Calculated properties

crystal, space group, system, expt., theory, remark, result
TiWHf2O8 (100) surface, Imm2, film 10.0 angstroms in thickness, -, BLYP, -, net magnetic moment μ 0.1 μB per atom
SnTi3H, Pm-3m, "neutral H vacancy (VH), 35-site supercell", -, DFT (PBEsol), -, DOS near EF (about ±0.4 eV) 1.067 states/eV per atom
Sn3ZrSSe7, P1, "Cl-for-Se substitution (ClSe) (site 1 of 7), 1 in every 14 substituted", -, DFT-LDA, -, calculated energy separation between the highest filled and lowest empty states 0.000 eV
HfZrMoN3, P63mc, -, -, r2SCAN meta-GGA, -, lattice parameter a 3.048 Å; length of lattice vector c 16.64 Å
Cu3K2Ge5O14, P-1, "neutral O vacancy (VO) (site 6 of 7), pure-element reservoirs, 48-atom supercell", -, r2SCAN+D3(BJ), -, ΔEf 3.3 eV
AlZnPtRu (110) surface, F-43m, film 17.0 angstroms in thickness, -, rev-vdW-DF2, doubtful: it includes the strain energy of another functional's geometry, surface energy 2.1 J m-2
Tl2ZnMgCs2F8, Amm2, -, -, DFT-LDA, -, calculated band gap 4.2 eV
AgYSe2 (100) surface, P-421m, film 13.2 angstroms in thickness, -, TASK, -, CBM depth below vacuum 3.8 eV
Al4Ni3Pt (100) surface, I4/mmm, film 4.1 angstroms in thickness, -, DFT (PBEsol), -, DOS near EF (about ±0.2 eV) 0.672 states/eV per atom
Al6PAs5, Cm, "(010) surface, 6.0 Å film", -, DFT (PBEsol), -, CBM depth below vacuum 5.2 eV
V4Ag3CuO12, Immm, -, -, DFT (PBEsol), -, enthalpy of formation -1.6 eV atom⁻¹
AlCo4W (10-10) surface, P-3m1, film 4.0 angstroms in thickness, -, HISS, -, work function 4.5 eV
MgB2S4 (101) surface, I4/m, film 12.3 angstroms in thickness, -, r2SCAN meta-GGA, -, ionisation energy 6.4 eV
AlTiN2 (11-20) surface, R-3m, film 4.3 angstroms in thickness, -, DFT (PBEsol), -, DOS near EF (about ±0.2 eV) 0.610 states/eV per atom
RbCrSe2, P-3m1, "(11-20) surface, 7.6 Å film", -, HSE06 hybrid DFT, -, ionisation energy 3.9 eV
Pb7Se4Te3, Immm, -, -, r2SCAN meta-GGA, -, lattice parameter a 4.467 Å; b-axis lattice constant 6.357 Å; length of lattice vector c 31.34 Å
ordered Si0.5Ge0.5, P63mc, "neutral Si vacancy (VSi) (site 2 of 3), 36-atom simulation cell, Ge-rich chemical potentials", -, TM, doubtful: it includes the strain energy of another functional's geometry, ΔEf 3.3 eV
CrV2MoN4, P3m1, -, -, r2SCAN meta-GGA, -, "C33 843.4 GPa; C44 263.9 GPa; Poisson's ratio νH in the Hill approximation 0.212; polycrystalline longitudinal sound velocity 9.837 km/s; speed of sound (shear waves, polycrystal) 5.948 km/s; Debye characteristic temperature from elastic data 950.2 K"
Mo3B4, Immm, -, -, LAK, -, DOS near EF (about ±0.4 eV) 0.387 states/eV per atom
CdS, R3m, "(11-20) surface, 6.2 Å film", CdS (P63mc): ionisation energy = 7.21 eV, HSE12s, -, ionisation energy 6.7 eV
Na3Fr2Br5 (100) surface, C2/m, film 13.2 angstroms in thickness, -, r2SCAN meta-GGA, -, ionisation energy 5.6 eV
ordered Mg0.2Zn0.8Zr (101) surface, P4/mmm, film 9.7 angstroms in thickness, -, DFT (PBEsol), -, DOS near EF (about ±0.2 eV) 1.036 states/eV per atom
Ni4CoFe5, P4/m, -, -, DFT (PBEsol), -, net magnetic moment μ 1.6 μB per atom
SnTaHfS6, P3m1, "neutral Ta vacancy (VTa), 36-site supercell", -, r2SCAN+rVV10, -, DOS near EF (about ±0.4 eV) 0.188 states/eV per atom
ZrNi4Cu, F-43m, "neutral Ni-on-Cu antisite, 24-atom cell, from the pure elements", -, SevenNet-0 (machine-learned potential), -, ΔEf 0.1 eV
Ir3MnLa2P4, P-4m2, -, -, r2SCAN meta-GGA, -, DOS near EF (about ±0.4 eV) 0.468 states/eV per atom
AlAgZr2, P4/mmm, "neutral antisite Zr on the Ag sublattice (ZrAg), 32-site supercell", -, r2SCAN meta-GGA, -, DOS near EF (about ±0.4 eV) 0.754 states/eV per atom
HfCs2Cl4Br2 (010) surface, C2/m, film 14.7 angstroms in thickness, -, DFT (PBEsol), -, calculated band gap 3.5 eV
BaSrMg2In6, C222, -, -, BLYP, -, DOS near EF (about ±0.4 eV) 0.373 states/eV per atom
In5Ti2, P4/mbm, "Ta-for-Ti substitution (TaTi), 1 in every 8 substituted", -, HSE06 hybrid DFT, -, energy of substitution 0.5 eV
Pd2B (110) surface, Pnnm, film 3.5 angstroms in thickness, -, HSE06 hybrid DFT, -, calculated band gap 0.0 eV
Zn2Cd2S3Se, Amm2, "neutral Se vacancy (VSe), pure-element reservoirs, 32-atom supercell", -, r2SCAN meta-GGA, -, ΔEf 2.8 eV